First-principles data

| Formula | System | Functional | Remark | Harmonic wavenumber [cm-1] |
|---|---|---|---|---|
| α-cristobalite SiO2(101) with 4.9 single silanols per nm² | loss peak (mostly the O-H stretch of weakly hydrogen-bonded OH bonded to Si) in the infrared difference spectrum (after less before, reacting groups only, field normal to the surface, 20 cm-1 line width) of the step Hf-O-H* + SiMe3(NMe2) → Hf-O-SiMe3* + HNMe2 (earlier: HfCl4 binds at O-H and loses Cl as HCl, then H2O replaces the grafted group's Cl with OH, releasing HCl (three times)), 1.6 nm² cell | r²SCAN+rVV10 | such values missed their lab check in r2SCAN+rVV10; the product may have lower forms | 3687 |